DFT results

the study of a defect (r2SCAN, against HSE06's band edges) gives a B interstitial defect in BaSn3O4 [P-62c, no. 190] a defect formation energy E_f (EF at midgap, most favorable chemical potentials) of 3.59 eV and a midgap interstitial formation energy E_form relative to the elemental phase of 0.90 eV.
the study of a defect (r2SCAN, against HSE06's band edges) predicts that an Ag dopant on a Cu site in Cu2ZnSiTeSe3 [Cm, no. 8] has a defect formation energy E_f (EF at midgap, most favorable chemical potentials) of 0.37 eV.
the study of a defect (r2SCAN+rVV10, against HSE06's band edges, with one trapped carrier's self-interaction removed) predicts that a N dopant on an O site in RuC4O4 [Ibam, no. 72] has a defect formation energy E_f (EF at midgap, most favorable chemical potentials) of 1.25 eV.
the study of a defect (r2SCAN+rVV10, against HSE06's band edges) predicts that interstitial Fe in MgHg2CdS4 [I-42m] has a defect formation energy E_f (EF at midgap, most favorable chemical potentials) of 0.97 eV and a midgap interstitial formation energy E_form relative to the elemental phase of 0.23 eV.